According to transition-state theory on r²SCAN+rVV10, the reaction Zr-O + H2 → Zr-H + H-O of one molecule with one Zr-O bond in amorphous Zr2Al2O7 (at one 2.16 Å bond picked as typical, with the attacked Zr bonded to 6 O, and the leaving O to 1 Al and 2 Zr at angles of 117° and 125° to the bond) (remark: not checked against measurements; a learned potential made the glass; other bonds change too; the search is unsure in glasses with a metal; the attacked bond doesn't fully break; no tunnelling or back reaction) has a log10(k/s⁻¹) at 400 °C, with the molecule already next to the bond of 0.7, a log₁₀ k_eff (effective rate per bond in s⁻¹, equilibrium with 1 bar gas, 400 °C) of -12.8, a log10(k/s⁻¹) at 900 °C, with the molecule already next to the bond of 5.6 and a log₁₀ k_eff (effective rate per bond in s⁻¹, equilibrium with 1 bar gas, 900 °C) of -4.7.
At the B3LYP-D4/C-PCM level, the third transition state in the aqueous cleavage of the Ge-O bond of Ge(OH)3-OGe(OH)3 (a cluster model of GeO2) by acid hydrolysis with H3O⁺ (2 further explicit waters, etchant at 1 mol/L, associative path; at this point: Ge-O breaks and H transfer) shows a Ge(central)–O(leaving) bond length of 2.238 Å and a magnitude of the imaginary frequency ν‡ of 347 cm-1.
According to r²SCAN on r²SCAN+rVV10 geometries, reacted butanal (turned into C5H11O (with CH3 from the slab, on Si)) on a-SiO₂ terminated by OSi(CH3)3 (2.1 nm⁻²) and OH (2.1 nm⁻²) (0.69 nm⁻² coverage) (remark: one small patch, and a learned potential made the glass; the surface is metastable, as it has a lower form; other products may be lower) has an E_vac(with adsorbate) − E_vac(without adsorbate) of -0.03 eV.
According to PBEsol on HSE06 geometries, a substitutional tantalum impurity at the zirconium site paired with a substitutional aluminum impurity at the zirconium site in monoclinic ZrO₂ (charge +1, spin 1/2, about C1 symmetry, nucleus: Zr with 7 O at 2.04 to 2.31 Å, 2.31 Å from the atom with the most spin) (remark: a lower, rearranged state exists; the isotropic part lacks core polarization) has a b(⁹¹Zr) (axial hf coupling, A∥ = a + 2b) of 0.43 MHz.
At the PBEsol on HSE06 geometries level, a substitutional tungsten impurity at the indium site in InGaZnO₄ (P2/m) (Ga and Zn ordered in rows, charge +1, spin 1, on the In site with 6 O at a mean 2.19 Å, about C2h symmetry, nucleus: Zn with 4 O at 1.96 to 2.04 Å, 3.55 Å from the atom with the most spin, mean of 4 alike) (remark: sensitive to the k-mesh; the isotropic part lacks core polarization) shows a ⁶⁷Zn isotropic hyperfine interaction A_iso of 3.24 MHz and a ⁶⁷Zn dipolar hyperfine coupling T (A∥ = a_iso + 2T) of 0.17 MHz.
According to r²SCAN+rVV10//rev-vdW-DF2, CoH(PF₃)₄(ad) → Co(PF₃)₄(ad) + H(ad) on Co/Si-terminated CoSi(100) precovered with 20.5 × 10¹⁴ Co atoms/cm² (supercell area of 1.56 nm²) (remark: the same calculation in rev-vdW-DF2 missed its lab check on clean surfaces' barriers; the energy of spin polarization is rev-vdW-DF2's; it may split as it lands; the slab's lower magnetic state isn't used) has a barrier height from the adsorbed reactant to the transition state of 0.28 eV.
At the ωB97X-D3(BJ) level, the product complex of the gas-phase ligand exchange Ir(acac)(cod) + BCl3 → Ir(cod)Cl + BCl2OC(CH3)(CHC(CH3)(O)) (singlet; acac: acetylacetonate, cod: 1,5-cyclooctadiene) shows an entropy difference ΔS vs. free reactants (298 K, 1 bar) of -180.2 J/(mol K), a r(Ir–Cl) for the extra bond linking the two reactants of 2.47 Å, a Mayer bond index of the additional Ir–Cl bond joining the two reactants of 0.38 and a Hirshfeld partial charge summed over the first reactant's atoms of 0.34 e.
According to ωB97M(2) with measured sublimation enthalpies, the reaction Rh(acac)(CO)2(g) → Rh(s) + CH2C(OH)CHCO(g) + 1/2 C2H2(g) + 2 CO(g) + H2(g) (acac: acetylacetonate) (remark: the same calculation in ωB97M-V missed its lab check) has a ΔH_rxn(298 K) of 4.23 eV.
According to r²SCAN on HSE06 geometries, a substitutional oxygen impurity at the nitrogen site paired with a substitutional carbon impurity at the nitrogen site in AlN (charge +1, spin 1/2, about C1 symmetry, nucleus: N with 4 Al at 1.86 to 1.94 Å, 3.08 Å from the atom with the most spin) (remark: in a test radical the isotropic part was over 25% off the all-electron value) has a ¹⁴N Fermi contact hyperfine constant of 7.49 MHz and a ¹⁴N anisotropic hyperfine constant b (A∥ = a + 2b) of 3.08 MHz.
According to r²SCAN+rVV10 with PBEsol's Born charges and ε∞, rock-salt MgO with 2 Ti for Mg and 2 Mg vacancies in 16 formula units (lowest arrangement found, stress-free, space group C2/m, pseudocubic axes a ≤ b ≤ c, single domain at 0 K and fixed strain) (remark: not checked against measurements; r2SCAN+rVV10 misses the rise in permittivity seen in real (Be,Mg)O films) has a ΔD/(ε_0 ΔE) along a between E = ±1 MV/cm of 17.9, an induced polarization along the a axis at E = 1 MV/cm of 1.50 μC/cm2 and an energy storage density at 1 MV/cm along the a axis of 0.75 J/cm³.
According to r²SCAN on HSE06 geometries, a hydrogen interstitial paired with a substitutional boron impurity at the magnesium site in MgO (charge +1, spin 1/2, about Cs symmetry, nucleus: Mg with 6 O at 2.03 to 2.12 Å and 1 B at 2.52 Å, 2.52 Å from the atom with the most spin, mean of 2 alike) (remark: this charge is never the stable one; the isotropic part lacks core polarization) has a ²⁵Mg Fermi contact term a_iso of -1.75 MHz and an axial component b of the ²⁵Mg hyperfine tensor (A_∥ = A_iso + 2b) of -0.14 MHz.
According to LC-ωPBE-D3(BJ)/SMD//B3LYP-D4, the aqueous cleavage of the Ge-Ge bond of GeH3-GeH3 (a cluster model of germanium) by F⁻ with NH4⁺ (3 further explicit waters, etchant at 1 mol/L, its parts already together, direct path with no adduct) (remark: this method missed its lab check) has a Gibbs energy change ΔG for forming the prereaction complex from the separated reactants at 25 °C of 28.5 kJ mol⁻¹, a free energy of the first intermediate with respect to the isolated reactants, bond cleaved and a new group attached to the central atom, 25 °C of 154.3 kJ mol⁻¹, a ΔG(separated reactants → Int2) at 25 °C, with the bond cleaved and a new substituent on the central atom of 155.1 kJ mol⁻¹, a Gibbs energy ΔG of transition state 3 (hydrogen transfer step) with respect to infinitely separated reactants at 25 °C of 161.7 kJ mol⁻¹ and a G(product complex) − G(separated reactants) at 25 °C of 65.0 kJ mol⁻¹.
At the rev-vdW-DF2 level, NH2NH adsorbed on Mo(110) precovered with 1.1 PhMe per nm² (supercell area of 1.75 nm²) shows a q_ads (Bader) of -0.52 e, a work function change upon adsorption, ΔΦ of -0.38 eV and a highest harmonic wavenumber of the adsorbate of 3337 cm-1.
At the G0W0@ωB97X-D3(BJ)//ωB97X-D3(BJ) level, gaseous Si(NEt2)(OMe)3 (name: (diethylamino)trimethoxysilane) (remark: not checked against measurements) shows a binding energy of occupied level 29, counted from the highest, with levels of like energy grouped of 31.6 eV.
At the HSE06 on r²SCAN geometries level, an O atom (bonded to 4 Zn; 3.95 Å from the defect) at interstitial H (charge +1; as a hydroxyl; nearest metals Zn at 2.4 Å, Zn at 2.4 Å, Zn at 2.6 Å, Zn at 2.6 Å and In at 2.7 Å) in In-Zn-O in the amorphous phase (In:Zn at. ratio 1:5) (remark: such values missed their lab check; a learned potential made the glass) shows an electric quadrupole coupling constant C_Q of the O-17 nucleus of -2.96 MHz.
According to DFT (r2SCAN), Si-site B near the boundary between SiO₂ and polar-face 4H-SiC (1.5 Å into the amorphous SiO2 from interface 2, the C face, (000-1), of 4H-SiC against SiO2, at a site bonded to 1 C + 3 O) (remark: one site in one model; the same calculation in HSE06 missed its lab check) has an effective correlation energy U for defect charge q = 0 of 0.97 eV.
At the PBEsol on HSE06 geometries level, Bi on Hf's site in HfSiO4 (I41/amd) (charge 0, spin 1/2, about D2d symmetry, nucleus: Bi with 8 O at 2.21 to 2.35 Å, part of the defect and with the most spin) shows a ∫(ρ↑ − ρ↓) dV over the atom's Voronoi cell of 0.231 electrons.
At the DD-r²SCAN level, N on C's site next to a vacancy of Si in 3C-SiC (F-43m) (in its lowest form at each charge) (remark: the spin is unsure; not checked against measurements) shows a lowest principal elastic dipole moment at charge 0 (positive sign: defect expands the lattice) of -3.1 eV, a middle principal value of the elastic dipole tensor P_ij at q = 0 (positive = expands the crystal) of -1.0 eV and a maximum eigenvalue of the elastic dipole tensor P_ij for q = 0 (positive = expansive) of 7.1 eV.
According to PBEsol on r²SCAN geometries, a substitutional molybdenum impurity at the gold site in AuAl₂ (Fm-3m) (remark: not checked against measurements) has a Mo impurity formation energy, referenced to bulk Mo and bulk Au of 3.20 eV.
According to HSE06 on r²SCAN+rVV10 geometries, layered hexagonal AlN (held flat) where O fills 6.25% of the anion sites and compensating vacancies fill 2.08% of the cation sites (clamped to the wurtzite phase's (0001) plane at -2% biaxial strain, Al47N45O3 cell) (remark: this method missed its lab check) has a calculated E_gap (counting any defect levels) of 5.1 eV.
At the r²SCAN-D4/SMD//B3LYP-D4 level, Si-Si bond cleavage in Si(OH)₃-SiF₃ (a cluster model of silicon) by OH⁻ in aqueous solution (3 extra explicit H2O, [etchant] = 1 M, associative pathway) (remark: this method missed its lab check; in ωB97M-V/SMD it lies below a neighboring minimum, so is no barrier from that side) shows a Gibbs energy ΔG of transition state 3 (involving 2 hydrogen transfers) at 25 °C referenced to the reactants at infinite separation of -12.7 kJ mol⁻¹.
At the r²SCAN+rVV10 level, the reaction Al-O + NH3 → Al-NH2 + H-O of one molecule with one Al-O bond in Al₃O₃N glass (cleavage of one 1.98 Å bond selected for a low-lying TS, attacked Al coordinated to 4 O and 1 N, departing O to 3 Al at 89° and 138° relative to the cleaved bond) (remark: barely checked against measurements; a learned potential made the glass; other bonds change too; probably about 0.2 eV too low, to judge by coupled cluster on molecules; the search is unsure in glasses with a metal; includes the molecule's move from another atom, where it may react more easily; the attacked bond doesn't fully break; a higher saddle may lie on the way) shows an activation barrier ΔE‡ referenced to the molecule's most stable precursor state at the bond of 0.59 eV.
At the optB88-vdW//rev-vdW-DF2 level, the dmap (1-dimethylamino-2-propoxide) elimination step Al(dmap)(CH₃)₂* → Al(CH₃)₂* + dmap* on Al-terminated NiAl(100) (dmap: 1-dimethylamino-2-propoxide) (remark: the same calculation in rev-vdW-DF2 missed its lab check) shows a barrier height from the adsorbed reactant to the transition state of 0.42 eV and a transition-state energy relative to the gas-phase reactant of -1.91 eV.
According to r²SCAN-D4//rev-vdW-DF2, solid AlCe(OtBu)7 (molecular crystal, space group R3, 1 formula unit per primitive cell) (remark: the same calculation in rev-vdW-DF2 missed its lab check on differences between like compounds; melting and decomposition are ignored; this method overstates metal-organics' vapor pressures, on average over tenfold) has a log10 of the 25 °C saturation vapor pressure in Pa of -3.8, a log10 of the 175 °C saturation vapor pressure in Pa of 3.6, a log10 of the 225 °C saturation vapor pressure in Pa of 5.0, a log10 of the 275 °C saturation vapor pressure in Pa of 6.2 and a subl. temp. (VP = 1 mmHg) of 407 K.